Sc<sub>3</sub>GaSe<sub>4</sub>Te<sub>2</sub> (C2, no. 5) by PET-OMAD-S (machine-learned potential) (remark: doubtful: the cell and its end members may not have kept one structure) => energy of mixing from Sc2Se2Te and Ga2Se2Te in the Immm structure 48.16 meV/atom